According to r²SCAN, the (102) surface plane of Y₄Ni₃Zn (space group #6) (spin-restricted) has an E_surf of 1.24 J m⁻².
According to r²SCAN, the (21-31) surface plane of SmPt₂Cu₃ (space group #191) has an E_surf of 1.62 J m⁻².
According to r²SCAN, the (211) surface plane of Y₄IrCu₃ (space group #229) has an E_surf of 1.26 J m⁻².
At the r²SCAN level, the (10-10) surface plane of ZrNiAl-type LaPdSn shows an E_surf of 1.12 J m⁻².
According to r²SCAN+rVV10, the (001) surface plane of BaTl₈ (space group #139) has an E_surf of 0.51 J m⁻².
According to r²SCAN, the (100) surface plane of Ti₂Zn₂Al (space group #65) has an E_surf of 1.91 J m⁻².
According to r²SCAN, the (213) surface of MnNi4Zn3 (space group I4/mmm) has an E_surf of 1.97 J m⁻².
According to r²SCAN, the (11-21) surface plane of Fe₆Al₂B (space group #189) has an E_surf of 2.28 J m⁻².